DFT results

At the r2SCAN on HSE06 geometries level, a complex of H at an interstitial site and a Si vacancy defect in low quartz (SiO2) (charge 0, spin 1/2, about C1 symmetry, nucleus: O with 1 O at 1.33 Å and 1 Si at 1.71 Å, part of the defect, 1.33 Å from the atom with the most spin) (remark: in a test radical the isotropic part was over 25% off the all-electron value) shows an isotropic part of the ¹⁷O hyperfine tensor of -39.5 MHz and an axial component of the ¹⁷O hyperfine tensor, (A∥ − A_iso)/2 of -50.5 MHz.
According to r2SCAN on HSE06 geometries, a P atom occupying an O lattice site in indium gallium zinc oxide InGaZnO4 in P2/m, No. 10 (Ga and Zn ordered in rows, charge +2, spin 1/2, on the O site with 2 Ga and 2 Zn at a mean 2.03 Å, about C1 symmetry, nucleus: O with 1 P at 1.61 Å and 1 In at 2.20 Å, 1.61 Å from the atom with the most spin) (remark: this charge is never the stable one; in a test radical the isotropic part was over 25% off the all-electron value) has an isotropic part of the ¹⁷O hyperfine tensor of -26.8 MHz and an axial component of the ¹⁷O hyperfine tensor, (A∥ − A_iso)/2 of -17.8 MHz.
At the r2SCAN on HSE06 geometries level, a complex of an O vacancy defect and a F atom occupying an O lattice site in monoclinic ZrO2 (charge 0, spin 1/2, on the O site with 4 Zr at a mean 2.21 Å and the O site with 3 Zr at a mean 2.09 Å, about C1 symmetry, nucleus: O with 4 Zr at 2.13 to 2.31 Å, 3.95 Å from the atom with the most spin) (remark: in a test radical the isotropic part was over 25% off the all-electron value) shows an isotropic part of the ¹⁷O hyperfine tensor of -5.75 MHz and an axial component of the ¹⁷O hyperfine tensor, (A∥ − A_iso)/2 of -3.17 MHz.
According to hybrid DFT (HSE06), a Fe atom occupying a Ti lattice site in anatase (TiO2) (charge +2, spin 2, about Cs symmetry, nucleus: O with 1 Fe at 1.83 Å and 2 Ti at 2.04 to 2.06 Å, 1.83 Å from the atom with the most spin, mean of 2 alike) (remark: a lower, rearranged state exists) has an isotropic part of the ¹⁷O hyperfine tensor of -7.85 MHz, an axial component of the ¹⁷O hyperfine tensor, (A∥ − A_iso)/2 of -6.48 MHz, an e²qQ/h for ¹⁷O of -5.65 MHz, an EFG asymmetry parameter η of 0.17, an atomic spin population (Voronoi partitioning) of 0.135 electrons and a Ns↑ − Ns↓ in the atom's PAW sphere of 0.004 electrons.
At the DD-PBE0 on HSE06 geometries level, a Cr atom occupying a Ga lattice site in monoclinic Ga2O3 (charge +2, spin 1/2, on the Ga site with 4 O at a mean 1.84 Å, about Cs symmetry, nucleus: O with 1 Cr at 1.69 Å and 1 Ga at 2.14 Å, 1.69 Å from the atom with the most spin) shows an isotropic part of the ¹⁷O hyperfine tensor of 1.75 MHz, an axial component of the ¹⁷O hyperfine tensor, (A∥ − A_iso)/2 of -8.87 MHz and an atomic spin population (Voronoi partitioning) of -0.015 electrons.
According to DD-PBE0 on HSE06 geometries, a Se atom occupying an O lattice site in zinc oxide ZnO (charge +1, spin 1/2, about C1 symmetry, nucleus: O with 4 Zn at 1.95 to 1.99 Å, 3.27 Å from the atom with the most spin) has an isotropic part of the ¹⁷O hyperfine tensor of -12.6 MHz, an axial component of the ¹⁷O hyperfine tensor, (A∥ − A_iso)/2 of -11.1 MHz, an e²qQ/h for ¹⁷O of 0.74 MHz and an atomic spin population (Voronoi partitioning) of 0.066 electrons.
According to PBEsol on HSE06 geometries, a Mo atom occupying a Hf lattice site in monoclinic HfO2 in P21/c, No. 14 (charge +1, spin 1/2, about C1 symmetry, nucleus: O with 1 Mo at 1.89 Å and 2 Hf at 2.16 to 2.20 Å, 1.89 Å from the atom with the most spin) has an isotropic part of the ¹⁷O hyperfine tensor of 3.46 MHz, an axial component of the ¹⁷O hyperfine tensor, (A∥ − A_iso)/2 of -6.91 MHz, an e²qQ/h for ¹⁷O of 2.82 MHz and an atomic spin population (Voronoi partitioning) of 0.034 electrons.
According to hybrid DFT (HSE06), H at an interstitial site in α-quartz GeO2 in P3121, No. 152 (charge 0, spin 1/2, about C1 symmetry, nucleus: O with 2 Ge at 1.73 to 1.79 Å, 1.79 Å from the atom with the most spin) (remark: this charge is never the stable one) has an isotropic part of the ¹⁷O hyperfine tensor of -121 MHz, an axial component of the ¹⁷O hyperfine tensor, (A∥ − A_iso)/2 of -6.76 MHz, an e²qQ/h for ¹⁷O of -8.06 MHz, an EFG asymmetry parameter η of 0.43, an atomic spin population (Voronoi partitioning) of 0.053 electrons and a Ns↑ − Ns↓ in the atom's PAW sphere of 0.013 electrons.
At the DD-PBE0 on HSE06 geometries level, a La atom occupying a Zr lattice site in ordered Hf0.5Zr0.5O2 in Pc, No. 7 (polar orthorhombic phase, Hf and Zr in alternate (001) planes, charge +2, spin 3/2, about C1 symmetry, nucleus: O with 1 O at 2.09 Å, 2 Zr at 2.20 to 2.27 Å and 2 Hf at 2.21 to 2.32 Å, 6.37 Å from the atom with the most spin) (remark: a lower, rearranged state exists; the ground state is unsure; the defect's images may have set the spin's place) shows an isotropic part of the ¹⁷O hyperfine tensor of -21.8 MHz, an axial component of the ¹⁷O hyperfine tensor, (A∥ − A_iso)/2 of -21.4 MHz, an e²qQ/h for ¹⁷O of -6.30 MHz and an atomic spin population (Voronoi partitioning) of 0.393 electrons.
According to DD-PBE0 on HSE06 geometries, an O vacancy defect in alpha-Al2O3 (charge +1, spin 1/2, about C2 symmetry, nucleus: O with 4 Al at 1.84 to 1.99 Å, 1.84 Å from the atom with the most spin, mean of 2 alike) has an isotropic part of the ¹⁷O hyperfine tensor of -9.86 MHz, an axial component of the ¹⁷O hyperfine tensor, (A∥ − A_iso)/2 of -2.19 MHz, an e²qQ/h for ¹⁷O of 2.55 MHz and an atomic spin population (Voronoi partitioning) of 0.015 electrons.
According to hybrid DFT (HSE06), a complex of a N atom occupying an O lattice site and a N atom occupying an O lattice site in bixbyite In2O3 in Ia-3, No. 206 (charge +3, spin 1/2, about C1 symmetry, nucleus: O with 4 In at 2.12 to 2.23 Å, 2.82 Å from the atom with the most spin) has an isotropic part of the ¹⁷O hyperfine tensor of -0.43 MHz, an axial component of the ¹⁷O hyperfine tensor, (A∥ − A_iso)/2 of -4.02 MHz, an e²qQ/h for ¹⁷O of -1.76 MHz, an EFG asymmetry parameter η of 0.76, an atomic spin population (Voronoi partitioning) of 0.022 electrons and an atomic p spin population ρp (PAW sphere) of 0.018 electrons.
At the hybrid DFT (HSE06) level, an O vacancy defect in HfSiO4 in I41/amd, No. 141 (charge -1, spin 1/2, about Cs symmetry, nucleus: O with 1 Si at 1.69 Å and 2 Hf at 2.09 to 2.23 Å, 3.94 Å from the atom with the most spin, mean of 2 alike) (remark: this charge is never the stable one) shows an isotropic part of the ¹⁷O hyperfine tensor of -11.3 MHz, an axial component of the ¹⁷O hyperfine tensor, (A∥ − A_iso)/2 of -1.54 MHz, an atomic spin population (Voronoi partitioning) of 0.011 electrons, a Ns↑ − Ns↓ in the atom's PAW sphere of 0.001 electrons and an atomic p spin population ρp (PAW sphere) of 0.005 electrons.
At the r2SCAN on HSE06 geometries level, a B atom occupying a Mg lattice site in magnesium oxide MgO (charge 0, spin 1/2, about C3v symmetry, nucleus: O with 6 Mg at 2.04 to 2.13 Å, 4.18 Å from the atom with the most spin, mean of 6 alike) (remark: in a test radical the isotropic part was over 25% off the all-electron value) shows an isotropic part of the ¹⁷O hyperfine tensor of -6.29 MHz and an axial component of the ¹⁷O hyperfine tensor, (A∥ − A_iso)/2 of -0.36 MHz.
According to PBEsol on HSE06 geometries, a complex of O at an interstitial site and Au on a lattice site in Si (charge 0, spin 1/2, about Cs symmetry, nucleus: O with 2 Si at 1.62 to 1.63 Å, part of the defect, 3.79 Å from the atom with the most spin) has an isotropic part of the ¹⁷O hyperfine tensor of 0.45 MHz, an axial component of the ¹⁷O hyperfine tensor, (A∥ − A_iso)/2 of 0.06 MHz, an e²qQ/h for ¹⁷O of -4.90 MHz and an atomic spin population (Voronoi partitioning) of 0.004 electrons.
According to DD-PBE0 on HSE06 geometries, a Si vacancy defect in sinoite (Si2N2O) (charge +1, spin 1/2, about C1 symmetry, nucleus: O with 1 Si at 1.64 Å, with the most spin) (remark: the state is in doubt) has an isotropic part of the ¹⁷O hyperfine tensor of -41.0 MHz, an axial component of the ¹⁷O hyperfine tensor, (A∥ − A_iso)/2 of -124 MHz, an e²qQ/h for ¹⁷O of -13.9 MHz and an atomic spin population (Voronoi partitioning) of 0.827 electrons.